We ran dielectric-dependent r²SCAN hybrid on r²SCAN geometries on Ga on Si's site at the 90° Shockley partial in Si (Fd-3m, cubic) (Burgers vector 1/6⟨112⟩, line along ⟨110⟩, glide plane (111), core structure: glide set, with the single-period reconstruction, one defect per 15.4 Å of line) (remark: the same calculation in r2SCAN missed its lab check) and found that its defect–dislocation binding energy for q = -1, positive for attraction is 0.37 eV.
We ran HSE06 on r²SCAN geometries on Cu on Si's site at the Si core of the basal 30° Shockley partial in SiC (P6_3mc, hexagonal) (4H polytype, Burgers vector 1/3⟨1-100⟩, line along ⟨11-20⟩, glide plane (0001), core structure: glide set, with its core atoms paired along the line, one defect per 12.3 Å of line) (remark: the same calculation in r2SCAN missed its lab check in Si) and found that its binding energy to the dislocation (positive = attractive) at a Fermi level 0.72 eV above the VBM is 2.74 eV and its binding energy to the dislocation (positive = attractive) at a Fermi level 2.96 eV above the VBM is 0.98 eV.